Computed values

| compound | space group | system | functional | result | expt. |
|---|---|---|---|---|---|
| marcasite-type As<sub>2</sub>Os | - | - | PBE | electron effective mass 0.33 m₀ | - |
| C<sub>2</sub>GaNb | P6<sub>3</sub>mc, #186 | - | PBEsol | a-axis lattice constant 3.454 Å; c-axis length 10.28 Å; crystallographic density D<sub>x</sub> 5.836 g/cm^3; mean nearest-neighbour distance 2.023 Å; shortest Ga–neighbor distance in the first coordination shell 2.061 Å; largest Ga–ligand distance in the first coordination shell 2.122 Å | - |
| ordered InGa<sub>0.5</sub>Al<sub>0.5</sub>S<sub>3</sub> | R3, #146 | - | HSE06@PBE | calculated energy band gap 1.88 eV | - |
| 2H-silicon carbide | P6<sub>3</sub>mc, #186 | -1.5% (0001) biaxial strain | PBE | electron effective mass 0.36 m₀ | unstrained SiC (α, wurtzite, P63mc): electron mass = 0.6 m_e |